Calculated properties

Al2NP (space group P3m1, No. 156) by PBE+D3(BJ) → density of states within about 0.2 eV of the Fermi level 0.257 states/eV per atom
hafnium zirconium titanium silicide HfZr2TiSi4 (space group Pmm2, No. 25) by PBEsol → density of states within about 0.2 eV of the Fermi level 0.421 states/eV per atom
niobium rhenium sulfide NbReS4 (space group P-6m2, No. 187) by LDA → density of states within about 0.2 eV of the Fermi level 0.717 states/eV per atom, largest spin moment on one atom 0.000 μB
shandite-type Sn2Ni3S2, at 15 GPa by PBEsol → density of states within about 0.2 eV of the Fermi level 0.449 states/eV per atom